AgHgSBr (Pmma) by r²SCAN+D4 -> net magnetic moment 0.00 μB per atom
orthorhombic BeHf2Si (Pmn2_1) by r²SCAN -> net magnetic moment 0.00 μB per atom
Mg3InAs3 (C2221) by r²SCAN -> net magnetic moment 0.00 μB per atom
tetragonal LuLa3Sb2 (P-4m2) by r²SCAN (remark: the magnetic order is undecided) -> net magnetic moment 0.02 μB per atom
orthorhombic InO(OH) (indium oxide hydroxide) (Pmn2_1) by r²SCAN -> net magnetic moment 0.00 μB per atom
rhombohedral HfGaInS5 (R3m) by r²SCAN+rVV10 -> net magnetic moment 0.00 μB per atom
tetragonal BeV2 (I4/mmm) by GGA-PBE -> net magnetic moment 0.00 μB per atom
orthorhombic Tl2MoO4 (thallium(I) molybdate) (Fddd) by r²SCAN -> net magnetic moment 0.00 μB per atom
TlIrO4 (P2/m) by vdW-DF3-opt2 -> net magnetic moment 0.00 μB per atom
rhombohedral Zn2AuCs (R-3m) by DFT-LDA -> net magnetic moment 0.00 μB per atom
cubic Ti3LiN4 (Pm-3m) by r²SCAN -> net magnetic moment 0.00 μB per atom
rhombohedral Sn2RbSb2 (R-3m) by r²SCAN+rVV10 -> net magnetic moment 0.00 μB per atom
Sc2ZrO5 (P-1) by DFT-LDA -> net magnetic moment 0.00 μB per atom
monoclinic RuPSe (P2_1/c) by r²SCAN -> net magnetic moment 0.00 μB per atom
rhombohedral SnPbK2O3 (R3m) by HSE -> net magnetic moment 0.00 μB per atom
orthorhombic Pt2BaRa (Amm2) by r²SCAN -> net magnetic moment 0.00 μB per atom